DFT results

Within HSE06, ordered Si<sub>0.75</sub>Ge<sub>0.25</sub>C (#38) (at 6 gigapascals) is found to have a cell volume per atom of 10.8 Å³ per atom.
Within r²SCAN, Cr<sub>4</sub>CoRh (#216) is found to have a cell volume per atom of 11.7 Å³ per atom.
W2Co2NiRh (C2) (+1.6% biaxial strain in the (001) plane) was studied in r²SCAN, where its cell volume per atom equals 12.9 Å³ per atom.
Within r²SCAN, Rb2Li4Ac2BiSb3 (Cm) is found to have a cell volume per atom of 32.6 Å³ per atom.
Within r2SCAN+rVV10, dinickel trisulfide (Ni<sub>2</sub>S<sub>3</sub>) (#148) is found to have a cell volume per atom of 14.9 Å³ per atom.
V<sub>7</sub>Mo<sub>2</sub> (#12) was studied in PET-OMat-S (machine-learned potential), where its cell volume per atom equals 13.9 Å³ per atom.
LuScH₂Br₄ (P6̄m2, No. 187) was studied in rev-vdW-DF2, where its cell volume per atom equals 20.1 Å³ per atom.
ReMo<sub>2</sub>PtSe<sub>8</sub> (#10) was studied in r2SCAN+rVV10, where its cell volume per atom equals 21.0 Å³ per atom.
Nb<sub>3</sub>WO<sub>6</sub> (#146) was studied in GGA-PBEsol, where its cell volume per atom equals 11.1 Å³ per atom.
Ca<sub>2</sub>CeIn<sub>9</sub> (#139) was studied in GGA-PBEsol, where its cell volume per atom equals 24.8 Å³ per atom.
Within GGA-PBEsol, ZrCoNi<sub>6</sub> (#123) is found to have a cell volume per atom of 11.6 Å³ per atom.
Rh<sub>2</sub>Co<sub>2</sub>PtAl<sub>5</sub> (#12) was studied in GGA-PBEsol, where its cell volume per atom equals 12.7 Å³ per atom.